At the HSEsol level, a sheet of PbZnSe2 shows a calculated smallest direct gap of 1.084 eV. According to DFT (PBEsol), Fe3Ti2As2 in R3m, #160 has a calculated band gap of 0.73 eV. According to DFT (PBEsol), PtCsFrH2 in I4mm, #107 (3 + 3 superlattice) (remark: doubtful) has a hole mass (harmonic mean over directions) of 1.143 m_e. At the r2SCAN meta-GGA level, Cd2Pb4Se3S3 in Pmmm, #47 (1 + 1 superlattice) shows an energy of formation of -0.66 eV per atom. According to DFT (PBEsol), Al3CuCo2 in Cmmm, #65 has a density of states within about 0.4 eV of the Fermi level of 0.531 states/eV per atom. According to PET-MAD-S 1.6 (machine-learned potential), ordered Nb2Se1.5S1.5 in P-1, #2 (2 + 2 superlattice) has a bulk modulus of 83 GPa. At the DFT-LDA level, Pb2GaTlKCs in Pmm2, #25 (1 + 1 superlattice) (remark: doubtful: it includes the strain energy of another functional's geometry) shows an energy of formation of -0.15 eV per atom. At the PET-OMat-S (machine-learned potential) level, SrSb2 in P21/m, #11 shows an energy of formation of -0.67 eV per atom.